DFT results

Crystal; Symmetry; Case; Method; Remark; Result
hydroxylated m-HfO2(-111) with 2.3 terminal and 2.3 bridging OH groups per nm²; -; "band of the skeletal bend at Hf bonded to F and six O (mixed with the skeletal bend at W bonded to five F and two O; the 2nd highest in wavenumber of 4 such; one mode per cell) at the reacting site after the step O-H* + WF6 → O-WF5* + HF, lateral cell size 1.3 nm²"; GGA-PBEsol; "not checked against measurements; the product may have lower forms; rough, from few k-points"; absolute IR intensity A per cell (E ∥ surface, both directions summed) 110 km/mol
amorphous InGaZnO4 with a low mass density of 5.53 g cm⁻³; -; "O atom (bonded to 4 In; 3.59 Å from the defect) at an O vacancy holding one H (charge +1; as H on metal; the missing O was bonded to 2 In and 1 Zn; nearest metals In at 2.1 Å, In at 2.1 Å, Zn at 2.7 Å, Zn at 3.6 Å and Zn at 3.6 Å)"; r²SCAN; "such values missed their lab check; a learned potential made the glass"; "C_Q(¹⁷O) 2.22 MHz; electric field gradient asymmetry parameter 0.53"
splitting of the silicon–hydrogen bond of Si(SiH3)3–H (a cluster mimicking silicon) by HF dissolved in water; -; 3 additional explicit water molecules, 1 M etchant, direct pathway without adduct formation; B3LYP-D4/C-PCM; this method missed its lab check; Gibbs energy change at 25 °C on going from the structure at the foot of the ωB97M-V barrier to the one at its top 124.5 kJ/mol
HfZrO4; Pc; La on Hf's site, polar orthorhombic phase, Hf and Zr in alternate (001) planes, charge +2, spin 3/2, about C1 symmetry; r2SCAN on HSE06 geometries; "a lower, rearranged state exists; the defect's images may have set the spin's place"; "net spin magnetization summed over all Hf sites -0.05 electrons; net spin magnetization summed over all La sites 0.04 electrons; net spin magnetization summed over all O sites 3.05 electrons; net spin magnetization summed over all Zr sites -0.05 electrons"
Rh(PH3)(g) dissociating to Rh(g) and PH3(g); -; -; B2GP-PLYP-D3(BJ)//ωB97X-D3(BJ); "not checked against measurements; a ground state's spin is unsure; an atom's spin-orbit lowering may be too small"; energy required to break the bond at T = 0 K 2.01 eV
monoclinic Hf0.5Zr0.5O2 of space group P21/c doped with V at a 6.25% cation-site fraction and N at a 3.12% anion-site fraction; -; zero pressure, one Hf15Zr15V2O62N2 SQS; GGA-PBEsol; not checked against measurements; average high-frequency dielectric constant ε∞ 5.36
acac adsorbed on Mo(111); -; acac: acetylacetonate; RPBE//rev-vdW-DF2; the same calculation in rev-vdW-DF2 missed its lab check; ΔE_form with CH4, H2O and H2 gases as the energy reference 4.76 eV
InF3(01-12) surface; -; top In atom (originally bonded to 6 F) carrying 1 H (the surface has 1 F fewer), lateral cell area of 1.17 nm²; r2SCAN+rVV10; a state may be metastable; "Bader net atomic charge (NAC) of In 2.10 e; Δz(In), outward positive -0.04 Å; length of the shortest bond between In and a surface atom 2.07 Å; number of unbroken bonds between the In atom and the surface 5"
adsorbate-free W(100); -; one impact of a neutral 15 eV He atom, incident along the normal, on a line that passes 1.16 Å from W at the top and 1.63 Å from W at the top, slab at 0 K; r2SCAN molecular dynamics; "not checked against measurements; one trajectory, not a mean"; "kinetic energy of the scattered He 9.58 eV; He energy retention on reflection 63.9 %; exit angle of the scattered He from the surface normal 26 degrees; change in flight direction of the He projectile on reflection 154 degrees"
adsorbate-free Au(111) surface; -; ordered monolayer of the phosphonic acid C10H6F17O3P (R-PO(OH)2 → RPO3H* + ½ H2, R = 1H,1H,2H,2H-perfluorodecyl), molecules packed at 2.75 per nm², 1 to a cell; r2SCAN+rVV10 on rev-vdW-DF2 geometries; "not checked against measurements; without the herringbone reconstruction"; "SAM formation energy per molecule vs the unfunctionalized surface and gas-phase precursor (negative if exothermic) -1.34 eV; work function of the bare surface 5.28 eV"
bare Ir(111); -; C atom (bonded to 3 H and C) of intact adsorbed (1,3-cyclohexadiene)(methylcyclopentadienyl)iridium, coverage 0.98 per nm²; PBEsol ΔSCF on r2SCAN+rVV10 geometries; "its lab check passed, but had no case like this; partly dissociated, with a bond stretched by over 18%"; Fermi-referenced C 1s XPS binding energy calibrated to a single measured peak 284.58 eV
gas-phase dissociation AlF3(PMe3)⁺ (in loosely held pieces) → AlF2(PMe3) + F⁺; -; -; ωB97M-V//ωB97X-D3(BJ); not checked against measurements; dissociation energy D_0 15.54 eV